Calculated properties

[LAK on r2SCAN geometries] low-density amorphous InGaZnO4 (4.75 g/cm³), Ga atom (bonded to 4 O; 3.93 Å from the defect) at an O vacancy holding one H (charge -1; as H on metal; the missing O was bonded to 1 Ga and 2 Zn; nearest metals Ga at 1.8 Å, Zn at 2.3 Å, Zn at 2.7 Å, In at 3.1 Å and Ga at 3.8 Å) (remark: such values missed their lab check; a learned potential made the glass; metals trap two of the electrons, and in HSE06 such forms are almost never as stable as charge +1): quadrupole coupling C_Q of ⁷¹Ga = -8.9 MHz